ordered Hf₀.₅Zr₀.₅Cl₄ (space group P2); optB88-vdW; shear modulus (Hill average) 9.10 GPa; Young's modulus (Hill average) 23.09 GPa; highest zone-centre vibration of the computed cell 398.6 cm⁻¹; energy of mixing from HfCl4 and ZrCl4 in the P2/c structure -1.994 meV/atom; Poisson's ratio (Hill average) 0.268